DFT results

| Formula | Symmetry | System | Method | Proportion of the equilibrium crystal habit covered by {010} faces [%] |
|---|---|---|---|---|
| orthorhombic scandium monogermanide | Cmcm, orthorhombic | face: (0 1 0) | r²SCAN | 24 |